Computed values

Sc2Y (P6/mmm, hexagonal) by OFR2 → mean atomic volume 26.7 A^3/atom
BrFK2 (R-3m, rhombohedral) by HSE → mass per unit volume 2.706 g/cm3, mean nearest-neighbour distance 2.920 Å, length of lattice vector a 4.209 Å, c-axis lattice parameter 21.25 Å, ⟨d⟩ from the K site to its 3 NNs 2.821 Å
GaN3Sc2 (P3m1, trigonal), lattice parameters set to In2GaN3 values by r²SCAN-L → computed smallest valence-to-conduction band gap at the same k-point 2.136 eV
As3Ga2In2P (P3m1, trigonal), +3.6% uniaxial deformation along [0001] by r²SCAN → computed bandgap 0.00 eV
Be2STe3Zn2 (Pmm2, orthorhombic) by BLYP+D4 → polycrystalline shear wave velocity 2.558 km/s, Debye temperature from elastic constants 298.0 K
CrNZr2 (P-3m1, trigonal) by AM05 → net spin moment 0.00 μB per atom
BiI6InRb2 (R3, rhombohedral) by HSE → mean atomic volume 49.7 A^3/atom
CSSeTa2 (Cm, monoclinic) by r²SCAN+D3(BJ) → length of lattice vector a 5.697 Å, unit-cell parameter b 3.292 Å, c-axis lattice parameter 8.785 Å, mass per unit volume 9.775 g/cm3, mean nearest-neighbour distance 2.352 Å, mean S–neighbor distance (3 nearest neighbors) 2.482 Å
BaIInO6 (P312, trigonal) by r²SCAN → mass per unit volume 5.419 g/cm3, mean nearest-neighbour distance 2.012 Å, length of lattice vector a 5.441 Å, c-axis lattice parameter 5.678 Å, ⟨d⟩ from the Ba site to its 6 NNs 2.704 Å
MoSnW (I4/mmm, tetragonal) by PBEsol+DMFT → max. long-lived d moment (PM state) 0.061 μ_B, largest equal-time local magnetic moment of any d shell 1.732 μ_B, quasiparticle mass renormalisation 1.067
CuGePt2 (Cmmm, orthorhombic) by GGA-PBEsol → Poisson's ratio (Hill) 0.412, longitudinal sound velocity v_l (polycrystalline) 4.080 km/s, polycrystalline shear wave velocity 1.578 km/s, Debye temperature from elastic constants 220.4 K
Cu2GaSe4Tl (I-42m, tetragonal) by LDA → mean atomic volume 22.8 A^3/atom